| Crystal | Case | Functional | Remark | Franck–Condon level for +1 → 0 above the valence band top of 4H-SiC [eV] | Structural relaxation energy after vertical charging, q = +1 to q = 0 [eV] | Franck–Condon level for 0 → +1 above the valence band top of 4H-SiC [eV] | Structural relaxation energy after vertical charging, q = 0 to q = +1 [eV] | Configuration coordinate displacement ΔQ for the +1/0 transition [amu^½ Å] |
|---|---|---|---|---|---|---|---|---|
| a C vacancy near the interface of SiO2 on 4H-SiC(11-20) | 2.2 Å into the 4H-SiC from interface 2, at a site bonded to 4 Si | HSE06 hybrid DFT | one site in one model; the defect moves or rebonds away from this site; this method missed its lab check | 2.28 | 0.63 | 1.03 | 0.63 | 2.0 |